Simulation summary

| formula | symmetry | case | theory | remark | result |
|---|---|---|---|---|---|
| AlSc₂Y₂N₅ | R3m | C incorporated on the N sublattice (next to 3 Al and 3 Y), dopant: C, 6.67% | DFT-PBEsol | doubtful | total spin magnetic moment of the cell 0.939 μ_B |
| In2Si2O7 | C2/m | Bi substituting for Si, 1 in 6 | DFT-PBEsol | - | total spin magnetic moment of the cell 1 μ_B; largest local magnetic moment (spin contribution) 0.229 μ_B |
| antimony selenide iodide (SbSeI) | Pnma | Bi incorporated on the Se sublattice, site fraction 1/8 | PBE+D3(BJ) | doubtful | total spin magnetic moment of the cell 0.987 μ_B |
| HfZr₂SiO₈ | Cmmm | neutral Hf vacancy, 48-site supercell | DFT-PBEsol | doubtful: the moment doesn't fit the electron count, so bands are partly filled on this k-mesh | total spin magnetic moment of the cell 3.74 μ_B; largest local magnetic moment (spin contribution) 0.370 μ_B |
| silicon(IV) oxide (SiO₂) | P1 | B incorporated on the Si sublattice (site 3 of 4), site fraction 1/16 | DFT-PBE | - | total spin magnetic moment of the cell 1 μ_B; largest local magnetic moment (spin contribution) 0.278 μ_B |
| ScSi₂NbTe₈ | Cm | neutral Si vacancy (next to 1 Sc and 3 Te), 36-site supercell | RPBE | doubtful | total spin magnetic moment of the cell 0.389 μ_B; largest local magnetic moment (spin contribution) 0.110 μ_B |
| tetragonal yttrium oxide chloride | - | Ba incorporated on the Y sublattice, site fraction 1/8 | DFT-r2SCAN | - | total spin magnetic moment of the cell 1 μ_B; largest local magnetic moment (spin contribution) 0.125 μ_B |
| NaCl-type lithium hydride | - | Ni incorporated on the Li sublattice, dopant: Ni, 3.7% | DFT-PBE | - | total spin magnetic moment of the cell 1 μ_B; largest local magnetic moment (spin contribution) 0.708 μ_B |
| Y₃C₂I | P3̄m1 | neutral C vacancy, 24-site supercell | DFT-PBE | doubtful | total spin magnetic moment of the cell 0.124 μ_B; largest local magnetic moment (spin contribution) 0.005 μ_B |
| MnGa2S4 | I-4 | Zn substituting for Ga (site 2 of 2), 25% Zn | DFT-PBEsol | - | total spin magnetic moment of the cell 9 μ_B; largest local magnetic moment (spin contribution) 4.190 μ_B |
| hafnium zirconate (HfZrO₄) | Pban | Bi incorporated on the Zr sublattice, site fraction 1/4 | DFT-PBEsol | - | total spin magnetic moment of the cell 1 μ_B; largest local magnetic moment (spin contribution) 0.153 μ_B |
| kieserite-type MgH2SeO5 | C2/c | neutral Mg-on-Se antisite, 36-atom cell | vdW-DF-C09 | - | total spin magnetic moment of the cell 4 μ_B; largest local magnetic moment (spin contribution) 0.923 μ_B |
| half-Heusler SnAuY | - | neutral Y-on-Au antisite defect, 24-site supercell | DFT-r2SCAN | doubtful: the moment doesn't fit the electron count, so bands are partly filled on this k-mesh | total spin magnetic moment of the cell 1.332 μ_B; largest local magnetic moment (spin contribution) 0.346 μ_B |
| GeSi2N4 | P21/m | Ga substituting for Si (site 2 of 2), 1 in 8 | DFT-PBEsol | doubtful | total spin magnetic moment of the cell 0.002 μ_B; largest local magnetic moment (spin contribution) 0.000 μ_B |
| AlPSe₄ | C2 | neutral Se-on-P antisite defect, 36-site supercell | DFT-r2SCAN | - | total spin magnetic moment of the cell 1 μ_B; largest local magnetic moment (spin contribution) 0.138 μ_B |
| baddeleyite-type NbNO | - | C incorporated on the N sublattice, dopant: C, 12.5% | DFT-PBE | - | total spin magnetic moment of the cell 0.984 μ_B; largest local magnetic moment (spin contribution) 0.422 μ_B |